{"formula": "Li2Zn5Si5O16", "sg": "P1", "xc": "r²SCAN+U", "theoretical density [g/cc]": 3.62, "decomposition energy (negative if stable) [meV per atom]": 43}
{"formula": "Pd4S", "sg": "P-421c", "lab value": "formation enthalpy -67 kJ/mol (298 K)", "xc": "r2SCAN", "heat of formation [eV per atom]": -0.22}
{"formula": "MnP-type palladium monosilicide", "sg": "Pnma", "lab value": "density 7.62 g/cm³ (MnP type, X-ray density)", "xc": "LDA", "theoretical density [g/cc]": 7.84, "decomposition energy (negative if stable) [meV per atom]": -62, "electronic density of states at the Fermi level N(E_F) [per eV per atom]": 0.25}
{"formula": "TiV", "sg": "P2_1/m", "xc": "PBEsol", "magnetic moment [μB per atom]": 0.00}
{"formula": "Mg4Cd11SnTe16", "sg": "I-42m", "case": "(110) surface plane", "xc": "r2SCAN", "surface energy per unit area [J/m²]": 0.24}
{"formula": "InGa3Se4", "sg": "P6_3mc", "xc": "HSE06", "computed E_g (direct) [eV]": 1.55}
{"formula": "Ca3Ga2Sn2", "sg": "Immm", "case": "interstitial O", "xc": "r2SCAN", "binding energy of a single interstitial O atom [eV]": 3.89, "V(host + one O atom) − V(host) [Å^3]": 7.9, "ΔM_tot of the cell on adding one O atom [Bohr magnetons]": 0.00}
{"formula": "Ta3W13", "sg": "Amm2", "xc": "r2SCAN", "computed band gap [eV]": 0.00}
{"formula": "chalcopyrite-type zinc germanium diphosphide", "case": "Tl substitutional on Zn", "xc": "r²SCAN, against HSE06's band edges", "acceptor level above the VBM [eV]": 1.86}
{"formula": "PrNi3", "sg": "R-3m", "lab value": "saturation moment per atom 0.393 μB", "xc": "r2SCAN", "remark": "4f moments left out; the magnetic order is undecided", "maximum local magnetic moment [Bohr magnetons]": 0.36, "spontaneous magnetization [T]": 0.10, "absolute spin polarisation at the Fermi level [%]": 38, "lowest energy among non-FM spin configurations, referenced to FM [meV per magnetic atom]": 1}
{"formula": "BaGa2B2O7", "sg": "Cmcm", "xc": "HSE06", "minimum direct CB1–CB2 splitting near the CBM (HSE06, up to 5 eV) [eV]": 2.02}
{"formula": "TbAu6Zn6", "sg": "Immm", "case": "neutral Zn vacancy", "xc": "r2SCAN", "remark": "4f moments left out", "change in total supercell magnetisation on introducing a vacancy [Bohr magnetons]": 0.00}